Calculations on an O atom (bonded to 2 Si at 1.61 to 1.62 Å with an angle of 150°; 2.3 Å from the defect's centre; 6.5 Å into the amorphous SiO2 from the interface) at an O vacancy (charge +1; spin moment 1 μB; 5.9 Å into the amorphous SiO2 from the interface) in a stack of amorphous Al2O3 on amorphous SiO2 with PBEsol ΔSCF on HSE06 geometries (remark: atoms' shifts narrowly missed their lab check; one small model of the interface) yield a contribution of initial-state effects to the oxygen 1s XPS shift compared with the same atom without the defect of 0.97 eV and a contribution of final-state screening to the oxygen 1s XPS shift compared with the same atom without the defect of -0.27 eV.

With CCSD(T)//ωB97X-D3(BJ), we obtain for the gas-phase dissociative electron attachment e⁻ + P(NH2) → P⁻ + NH2 (remark: not checked against measurements; a ground state's spin is unsure) a thermodynamic threshold (T = 0 K) of 2.31 eV.

With DFT-HSE06, we obtain for Ca migration by the interstitial mechanism in β-Ga2O3 (C2/m) (path: the lowest for long-range travel along one line, charge +2) (remark: not checked against measurements) a migration energy barrier of 0.85 eV.

With optB88-vdW//rev-vdW-DF2, we obtain for the reaction Mo(cyclo[CCHCHCHCH])(Cp)* → Mo(Cp)* + cyclo[CCHCHCHCH]* on Si-terminated tetragonal MoSi2(112) (remark: the same calculation in rev-vdW-DF2 missed its lab check) an activation barrier relative to the adsorbed reactant of 0.42 eV.

Calculations on an ordered monolayer of the thiol C6H6S (R-SH → RS* + ½ H2, R = phenyl) on bare Cu(111) with r2SCAN+rVV10 on rev-vdW-DF2 geometries (remark: this kind of calculation missed its lab check; without the metal adatoms that real thiolates bind) yield a grafting density giving the lowest per-molecule energy (of 3.64, 4.55 and 5.21) of 3.64 molecules/nm².

Calculations on the dissociation of cyclo[CH2CH2CH2CHCHCH]* into chd* and H* on the Mo(111) surface (chd: 1,3-cyclohexadiene) with rev-vdW-DF2 (remark: not checked against measurements) yield a reaction energy relative to isolated adsorbed species, without coadsorbate interactions of -0.42 eV.

With r2SCAN+rVV10, we obtain for polar orthorhombic (Pca21) Hf0.5Zr0.5O2 with Ce on 6.25% of the cation sites ((001) film at -2% biaxial strain, one quasi-random Hf15Zr15Ce2O64 cell) (remark: not checked against measurements) a tr(ε^S)/3 (static, relative) of 22.6, an out-of-plane static dielectric constant at fixed strain of 24.7, a direction-averaged optical permittivity of 5.04, an εa at fixed strain (static, long axis) of 19.7, a static dielectric constant along b at fixed strain of 23.4 and a static relative permittivity εr along the polar c-axis at constant strain of 24.7.

With DFT-r2SCAN, we obtain for an O atom (bonded to 3 In; 2.75 Å from the defect) at an O vacancy holding two H (charge 0; as two H on metals; the missing O was bonded to 2 In and 2 Zn; nearest metals Zn at 1.8 Å, Zn at 2.0 Å, In at 2.2 Å, Ga at 3.4 Å and Ga at 3.5 Å) in InGaZnO4 quenched into the amorphous state at 270 K ps⁻¹ (remark: not checked against measurements; a learned potential made the glass; includes a lasting rearrangement of the glass; with the core hole its sign may differ) an initial-state contribution to the O 1s binding energy shift from the average over O atoms in the defect-free film of -0.53 eV and a ΔEB(O 1s, initial state) with respect to the same site in the defect-free cell of 0.07 eV.

Calculations on an unsupported (100) film with a thickness of 0.66 nm, made of cobalt silicide (CoSi) (P2_13) (12 atomic layers, both faces Co/Si-terminated and cut 0.87 Å above the next Co/Si layer, with 5.2 N atoms/nm² adsorbed in an ordered layer on the top face) with DFT-r2SCAN (remark: this method missed its lab check on elements' work functions; magnetic here, unlike the bulk, perhaps spuriously) yield a mean work function φ (upper and lower surfaces) of 4.84 eV.

With RPBE//r2SCAN+rVV10, we obtain for the etch step (*O)3Si(CF3) + H2O(g) → (*O)3Si(OH) + CHF3(g) (H2O replacing CF3) on α-cristobalite SiO2(101) with 4.9 single silanols per nm² (1.63 nm² cell) (remark: r2SCAN+rVV10 missed its lab check on barriers; a higher saddle may lie on the way) a forward barrier from the adsorbed state of 1.81 eV, a transition state energy ETS referenced to the free reactants of 1.55 eV and a ΔE‡_rev (adsorbed products → TS) of 3.03 eV.

With optB88-vdW//rev-vdW-DF2, we obtain for the reaction SiCl3N(CH3)2* → N(CH3)2* + SiCl3* on Si-terminated CoSi2(111) (remark: not checked against measurements) a reaction energy relative to isolated adsorbed species, without coadsorbate interactions of -0.64 eV.

With ωB97M-V/SMD//B3LYP-D4, we obtain for Si–N bond rupture upon NH3 attack on the silicon nitride model compound Si(NHSiH3)2F-NHSiH3 in aqueous media (3 further explicit waters, etchant at 1 mol/L, associative path) (remark: this method missed its lab check) an E_elec(RC) rel. to isolated reactants of -26.8 kJ mol⁻¹, a ΔEel(separated reactants → TS1, Si–O formation + H transfer) of -8.0 kJ mol⁻¹, a relative electronic energy of the first intermediate (adduct, separated reactants = 0) of -58.1 kJ mol⁻¹, a ΔE(TS2, H transfer) relative to separated reactants of -24.9 kJ mol⁻¹, an electronic energy change on forming the second intermediate (an adduct) from the isolated reactants of -61.2 kJ mol⁻¹ and a ΔE‡_elec (separated reactants → TS3, Si–N bond formation) of -2.1 kJ mol⁻¹.

With RPBE//r2SCAN+rVV10, we obtain for the reaction Ti(NMe2)4 → C8H23N4Ti* + H* (by C-H scission; Ti(NMe2)4 = tetrakis(dimethylamido)titanium) on clean W(110) (1.13 nm² cell) (remark: not checked against measurements) a reaction energy with the products still adsorbed, referenced to the separated reactants of -0.84 eV.

Calculations on octafluorocyclobutane adsorbed on bare TiN(100) (coverage 0.86 per nm², reacted: split into C4F6 (on Ti) and 2 × F (on Ti), 2 C-F bonds opened) with rev-vdW-DF2 (remark: the same calculation in r2SCAN+rVV10 missed its lab check; other products may be lower) yield an adsorption energy with surface reaction, referenced to the gas-phase molecule (exothermic negative) of -3.88 eV.

With HSE06-D3(BJ)//r2SCAN+rVV10, we obtain for the reaction Ni* + 2 Cl* + CH3OH(g) → Ni vacancy + NiCl(OCH3)(g) + HCl(g) at a top Ni atom (originally bonded to 5 Cl) on NiCl2(10-14) (1.44 nm² cell) (remark: r2SCAN+rVV10 missed its lab check on which materials etch) an overall ΔE per removed atom of 4.01 eV.

Calculations on the Mo_Si defect in 4H-SiC (on the 2a site with 4 C neighbours at a mean 1.88 Å, with the pure elements as reservoirs) with r2SCAN with HSE06 band edges (remark: not checked against measurements) yield an E_form (EF at midgap) of 3.82 eV and a defect charge state q (EF at midgap) of 0.00 e.

Calculations on gaseous Hf(NCO) (name: (isocyanato)hafnium) with ωB97M-V without VV10//ωB97X-D3(BJ) yield a permanent dipole moment (PDM) of 2.50 D.

With harmonic transition-state theory on RPBE//rev-vdW-DF2, we obtain for the decomposition of surface-bound BHCl2 to surface-bound BHCl and chlorine adatom on Ru(0001) a log₁₀ of the forward rate constant kf (s⁻¹) at 200 °C of 11.8, a log₁₀ of the forward rate constant kf (s⁻¹) at 300 °C of 12.0, a log₁₀ of the forward rate constant kf (s⁻¹) at 400 °C of 12.1, a log10 of the reverse rate constant in s⁻¹ at 300 °C, per site at unit coverages of 5.8 and a log10 of the reaction probability per gas-surface collision at 300 °C of 0.0.

Calculations on an isolated neutral Be–Fe atom pair (lowest electronic state found, relative to the separate atoms) with scalar-relativistic MP2 (remark: not checked against measurements) yield an interaction energy at a separation of 0.8 Å of 43.49 eV, an interaction energy at a separation of 0.9 Å of 25.85 eV, an interaction energy at a separation of 1 Å of 15.71 eV, an interaction energy at a separation of 1.1 Å of 10.15 eV, an interaction energy at a separation of 1.2 Å of 6.523 eV and an interaction energy at a separation of 1.3 Å of 3.776 eV.

Calculations on the reaction Hf(CH3NCH2)(N(CH3)2)3* → Hf(N(CH3)2)3* + CH3NCH2* on Hf/N-terminated HfN(100) with optB88-vdW//rev-vdW-DF2 (remark: the same calculation in rev-vdW-DF2 missed its lab check; the program warned about an electronic state; no saddle, as the path falls straight to the products) yield an Ea along the proposed path (from the adsorbed reactant) of 1.24 eV.

With rev-vdW-DF2, we obtain for the surface reaction CH3N(CH3)CHCH2_ads → CH3N(CH3)CCH2_ads + H_ads on NiAl(110), Al/Ni termination a breaking C-H bond distance at the TS of 1.61 angstrom, an absolute value of the transition-state imaginary frequency, frozen slab of 873 cm⁻¹, a net QTAIM charge on the adsorbate in the transition state of -0.61 e and a ZPE correction to the forward barrier of -0.18 eV.

With TASK, we obtain for near-interfacial V_O in model 2 of an amorphous SiO2/InGaZnO4 bilayer, both layers amorphous (0.5 Å into the amorphous InGaZnO4 from interface 2, at a site bonded to 2 In + 1 Si) (remark: one site in one model; a metastable level in HSE06; the same calculation in HSE06 missed its lab check) an ε(+1/0) − E_VBM, a-InGaZnO4 of 1.01 eV.

With PBE0-D3(BJ)//ωB97X-D3(BJ), we obtain for PF3⁻ formation via Pd atom loss upon electron attachment to gas-phase Pd(PF3) (remark: not checked against measurements) a thermodynamic threshold (T = 0 K) of 2.25 eV.

Calculations on the decomposition of surface-bound CH3OH to surface-bound CH2OH and hydrogen adatom on Ir(111) with harmonic transition-state theory on rev-vdW-DF2 (remark: this method missed its lab check on barriers) yield a log₁₀ of the forward rate constant kf (s⁻¹) at 200 °C of 6.8, a log₁₀ of the forward rate constant kf (s⁻¹) at 300 °C of 7.9, a log₁₀ of the forward rate constant kf (s⁻¹) at 400 °C of 8.7, a log10 of the reverse rate constant in s⁻¹ at 300 °C, per site at unit coverages of 5.9 and a log10 of the reaction probability per gas-surface collision at 300 °C of -2.8.